Computed values

With LAK on r2SCAN geometries, we obtain for a Zn atom (bonded to 4 O; 3.97 Å from the defect) at interstitial H (charge -1; as H on metal; nearest metals Zn at 1.7 Å, In at 1.9 Å, Zn at 2.9 Å, In at 2.9 Å and In at 3.4 Å) in low-density amorphous structure of InGaZnO4 at 5.53 grams per cubic centimetre (remark: such values missed their lab check; a learned potential made the glass; usually not the lowest form at this charge) a C_Q (e²qQ/h) of ⁶⁷Zn of -22.1 MHz.